Simulation summary

PBEsol+SOC run on Sr2Mn2OTe2F2 [I4/mmm] finished: largest spin moment on one atom = 4.141 μB, largest orbital moment on one atom, in size = 0.002 μB
MACE-MPA-0 (machine-learned potential) run on CsK4CuO2S [P4/mmm], at the lattice parameters of RbK4CuO2S (remark: without LO-TO splitting) finished: highest zone-center phonon = 658 cm⁻¹
MACE-MPA-0 (machine-learned potential) run on HfCuSn [P6_3mc], uniaxial ε_[1-100] = +2%, ε⊥ = 0 finished: lowest optical phonon at the zone centre (negative if imaginary) = 92.34 cm⁻¹
PBEsol run on Ba2CuAgO8 [P1] (remark: doubtful: it relaxed to a cell whose proportions differ from the given one's by over 8%) finished: volume = 15 Å³ per atom
r2SCAN run on PdIrGe [P4/nmm] finished: formation energy = -0.3 eV per atom
PBEsol run on CsGaSe2 [C2/c] finished: volume = 33 Å³ per atom
PBEsol run on YCu2Zn3 [P6/mmm] finished: density of states within about 0.2 eV of the Fermi level = 0.466 states/eV per atom, shear modulus (Hill average) = 54.34 GPa, Young's modulus (Hill average) = 139.6 GPa, elastic constant C11 = 171.8 GPa, elastic constant C12 = 68.68 GPa, elastic constant C13 = 72.39 GPa
LDA run on Cs2K2H3Br [Pmmm] finished: volume = 30 Å³ per atom
r2SCAN run on Ti4AlO2S [P-6m2] finished: formation energy = -1.8 eV per atom
PBEsol run on SmOsGe3 [I4mm], on the lattice of LaOsGe3 finished: calculated band gap = 0.0 eV
r2SCAN run on MgPdZn2 [I4/mmm] finished: phonon-limited resistivity at 300 K = 8 μΩ cm
r²SCAN+D3(BJ) run on AgAuS2 [C2/m], -1% uniaxial strain along [100] finished: lowest optical phonon at the zone centre (negative if imaginary) = 41.55 cm⁻¹
HSE06 run on Pt10CuNi [Imm2] (remark: doubtful) finished: formation energy = -0.1 eV per atom
TASK run on CrIr3 [Pm-3m] (remark: doubtful) finished: magnetic moment = 0.4 μB per atom
HSE06 run on Ti3Ni [Pm-3n] (remark: without LO-TO splitting) finished: highest zone-center phonon = 291 cm⁻¹
HSE06 run on K2InBr5 [C2] finished: calculated band gap = 3.9 eV
HSE06 run on TiVC2 [P63/mmc] (remark: doubtful: it includes the strain energy of another functional's geometry) finished: formation energy = -0.7 eV per atom
PBEsol run on ScAlB4 [P6/mmm], (2+2) SL finished: volume = 9 Å³ per atom
r²SCAN+rVV10 run on SrPd2Ga3 [P6/mmm] (remark: doubtful: it includes the strain energy of another functional's geometry) finished: formation energy = -0.7 eV per atom
PBEsol run on Ag2HgSnS2Se2 [Fmm2], +2.4% biaxial strain parallel to (001) (remark: without LO-TO splitting) finished: highest zone-center phonon = 296 cm⁻¹
HSE06 run on Sr2Zn3NiSi4N2 [C222] finished: calculated band gap = 0.0 eV
PBEsol run on IrPS [P2_13], +1.2% uniaxial strain parallel to [001] (remark: without LO-TO splitting) finished: highest zone-center phonon = 466 cm⁻¹
LDA run on ordered Hf0.5Zr0.5WV2Ge2 [I4mm] finished: density of states within about 0.4 eV of the Fermi level = 0.597 states/eV per atom
revTPSS run on CaAgP [P63/mmc] finished: calculated smallest direct gap = 0.193 eV